r2SCAN+rVV10 and r2SCAN gives AgGaSe2 (space group P-4m2) a wavenumber of the most intense infrared band of 223 cm^-1, an integrated molar absorption coefficient of the strongest IR band of 426 km/mol, a total integrated IR intensity of 652 km/mol and a highest LO frequency of the IR-active modes of 285 cm^-1. r2SCAN predicts that HfRhBi (space group F-43m) has a wavenumber of the most intense infrared band of 185 cm^-1, an integrated molar absorption coefficient of the strongest IR band of 756 km/mol, a total integrated IR intensity of 802 km/mol and a highest LO frequency of the IR-active modes of 213 cm^-1.